Simulation summary

PET-OMAD-S (machine-learned potential) predicts that AlGa<sub>2</sub>In<sub>3</sub>Sb<sub>6</sub> (P1, no. 1) has a mean atomic volume of 31.5 Å3/atom.

GGA-PBE gives MgO<sub>2</sub>Zn(11-20) (R-3m, no. 166) (4.6 Å thick layer) an average nearest-neighbor distance ⟨d<sub>NN</sub>⟩ of 2.070 Å, a separation of the film's two opposite outermost atomic planes of 2.949 Å and a shortest nearest-neighbor distance of 2.027 Å.